Calculated properties

| Formula | Symmetry | System | Functional | Remark | Result |
|---|---|---|---|---|---|
| orthorhombic Pb<sub>2</sub>SeTe | Pmmn | point defect Pb<sub>Te</sub><sup>0</sup>, supercell of 32 atoms | HSE06 | doubtful | net spin magnetization integrated over the cell 2 μ_B; highest spin magnetic moment among all atomic sites 0.382 μ_B |
| rhombohedral FeLa<sub>2</sub>O<sub>6</sub>Sn | R-3 | point defect Y<sub>La</sub>, on 1 of 6 sublattice sites | r2SCAN+rVV10 | not the ground state | net spin magnetization integrated over the cell 12 μ_B; highest spin magnetic moment among all atomic sites 3.566 μ_B |
| wurtzite InAs | P63mc | Ti substituting for In, 1 in 18 | HSE06+SOC | doubtful | net spin magnetization integrated over the cell 1 μ_B; highest spin magnetic moment among all atomic sites 0.029 μ_B |
| rhombohedral As<sub>2</sub>CaGa<sub>2</sub>O<sub>7</sub> | R32 | point defect F<sub>O</sub> (2-fold site), on 1 of 21 sublattice sites | PBEsol | - | net spin magnetization integrated over the cell 0.999 μ_B; highest spin magnetic moment among all atomic sites 0.052 μ_B |
| gamma-InSe | R3m | Ta substituting for In (site 2 of 2), 1 in 14 | BEEF-vdW | - | net spin magnetization integrated over the cell 2.001 μ_B; highest spin magnetic moment among all atomic sites 1.065 μ_B |
| tetragonal MnSe<sub>4</sub>SiTl<sub>2</sub> | I-42m | point defect Va<sub>Si</sub><sup>0</sup>, supercell of 32 atoms | r2SCAN+rVV10 | not the ground state | net spin magnetization integrated over the cell 16 μ_B; highest spin magnetic moment among all atomic sites 4.312 μ_B |
| monoclinic Hf<sub>3</sub>S<sub>7</sub>SeZr | Pm | point defect Va<sub>S</sub><sup>0</sup> (site 4 of 7), supercell of 24 atoms | r2SCAN+rVV10 | doubtful: the moment doesn't fit the electron count, so bands are partly filled on this k-mesh | net spin magnetization integrated over the cell 1.605 μ_B; highest spin magnetic moment among all atomic sites 0.170 μ_B |
| trigonal S<sub>5</sub>Se<sub>5</sub>Sn<sub>3</sub>Zr<sub>2</sub> | P3m1 | point defect Br<sub>Se</sub> (site 5 of 5), on 1 of 15 sublattice sites | rVV10 | doubtful | net spin magnetization integrated over the cell 0.405 μ_B; highest spin magnetic moment among all atomic sites 0.071 μ_B |
| orthorhombic Fe<sub>2</sub>HfO<sub>6</sub>Pb | Amm2 | point defect O<sub>i</sub><sup>0</sup>, supercell of 30 atoms | r2SCAN | not the ground state | net spin magnetization integrated over the cell 30 μ_B; highest spin magnetic moment among all atomic sites 4.053 μ_B |
| tetragonal CaWO<sub>4</sub> (calcium tungsten oxide) | I4<sub>1</sub>/a | point defect Fe<sub>W</sub>, 25% Fe-doped | PBEsol | - | net spin magnetization integrated over the cell 2 μ_B; highest spin magnetic moment among all atomic sites 1.238 μ_B |
| tetragonal NbO<sub>10</sub>VW<sub>2</sub> | P4mm | point defect Va<sub>O</sub><sup>0</sup> (next to 1 Nb and 1 W), supercell of 28 atoms | r2SCAN+rVV10 | - | net spin magnetization integrated over the cell 2 μ_B; highest spin magnetic moment among all atomic sites 0.702 μ_B |
| tetragonal perovskite strontium hafnate | - | point defect Ir<sub>Sr</sub>, on 1 of 6 sublattice sites | LDA | - | net spin magnetization integrated over the cell 3.002 μ_B; highest spin magnetic moment among all atomic sites 2.217 μ_B |
| orthorhombic Ni<sub>3</sub>V<sub>2</sub>O<sub>8</sub> (nickel orthovanadate) | Cmce | point defect Ir<sub>V</sub>, on 1 of 4 sublattice sites | TM | - | net spin magnetization integrated over the cell 12 μ_B; highest spin magnetic moment among all atomic sites 1.591 μ_B |
| cassiterite (stannic oxide) | - | point defect Cr<sub>Sn</sub>, on 1 of 8 sublattice sites | r2SCAN | - | net spin magnetization integrated over the cell 2 μ_B; highest spin magnetic moment among all atomic sites 1.870 μ_B |
| M-type GdTaO4 | C2/c | Eu substituting for Gd, 1 in 4 | HLE17 | - | net spin magnetization integrated over the cell 27 μ_B; highest spin magnetic moment among all atomic sites 6.662 μ_B |
| Sr$_{2}$AgO$_{2}$Br | R$\bar{3}$m, rhombohedral | Hg substituting for Ag, sublattice concentration 1/4 | r2SCAN | - | net spin magnetization integrated over the cell 1 μ_B; highest spin magnetic moment among all atomic sites 0.276 μ_B |
| ZrO2 | P42/nmc | Re substituting for Zr, 1 in 16 | r2SCAN | - | net spin magnetization integrated over the cell 1 μ_B |
| rhombohedral RbSTl | R3m | point defect H<sub>i</sub><sup>0</sup>, supercell of 36 atoms | EV93 | - | net spin magnetization integrated over the cell 1 μ_B; highest spin magnetic moment among all atomic sites 0.112 μ_B |
| rhombohedral LaO<sub>6</sub>Sc<sub>3</sub> | R3 | point defect Va<sub>La</sub><sup>0</sup>, supercell of 40 atoms | PBEsol | - | net spin magnetization integrated over the cell 3 μ_B; highest spin magnetic moment among all atomic sites 0.301 μ_B |
| orthorhombic As<sub>3</sub>Ga<sub>5</sub>In<sub>3</sub>P<sub>5</sub> | Pmm2 | point defect Va<sub>P</sub><sup>0</sup> (site 1 of 5), supercell of 32 atoms | HSE06 | doubtful | net spin magnetization integrated over the cell 0.250 μ_B; highest spin magnetic moment among all atomic sites 0.044 μ_B |
| orthorhombic silicon disulfide | Ibam | point defect Bi<sub>S</sub>, on 1 of 32 sublattice sites | TASK | - | net spin magnetization integrated over the cell 1.02 μ_B; highest spin magnetic moment among all atomic sites 0.463 μ_B |
| orthorhombic CdO<sub>3</sub>Sr<sub>2</sub> | Imm2 | point defect Va<sub>Cd</sub><sup>0</sup>, supercell of 30 atoms | r2SCAN | - | net spin magnetization integrated over the cell 2 μ_B; highest spin magnetic moment among all atomic sites 0.244 μ_B |
| Ta2NbVO10 | Amm2 | neutral O vacancy (site 2 of 6), 28-atom cell | PBEsol | - | net spin magnetization integrated over the cell 2 μ_B; highest spin magnetic moment among all atomic sites 0.960 μ_B |
| Cs6Na3Ir3O2Cl16 | P1 | close pair | r2SCAN | - | net spin magnetization integrated over the cell 2 μ_B; highest spin magnetic moment among all atomic sites 0.709 μ_B; pair interaction energy (negative = attractive) -0.415 eV |